{"compound": "Te1 Ti2", "space_group": "P6_3/mmc, #194", "method": "DFT-HSE06", "density of states within about 0.2 eV of the Fermi level [states/eV per atom]": 0.483, "shear modulus (Hill average) [GPa]": 61.16, "Young's modulus (Hill average) [GPa]": 154.4, "elastic constant C11 [GPa]": 155.1, "elastic constant C12 [GPa]": 66.78, "elastic constant C13 [GPa]": 78.51}
{"compound": "Rh1 Sr2 Zn1", "space_group": "Amm2, #38", "method": "DFT-r2SCAN", "density of states within about 0.2 eV of the Fermi level [states/eV per atom]": 0.476, "mean Fermi velocity [10⁵ m/s]": 4.483, "energy relative to the R3m structure [meV/atom]": 50.75}
{"compound": "NaAu5Zn", "space_group": "I-4m2", "system": "on the lattice of SrAu5Zn", "method": "DFT-PBEsol", "remark": "doubtful: the k-mesh, or the interpolation on it, may be too coarse", "density of states within about 0.2 eV of the Fermi level [states/eV per atom]": 0.241}
{"compound": "Ti2CoAl5", "space_group": "P4/mmm", "system": "at 1.5 GPa", "method": "DFT-PBEsol", "density of states within about 0.2 eV of the Fermi level [states/eV per atom]": 0.605, "spin polarisation near the Fermi level [%]": -21.20, "largest spin moment on one atom [μB]": 0.761, "magnetocrystalline anisotropy (positive for an easy axis) [meV/atom]": 0.005, "magnetocrystalline anisotropy per volume (positive for an easy axis) [MJ/m³]": 0.053, "orbital moment of the most magnetic element [μB]": 0.045}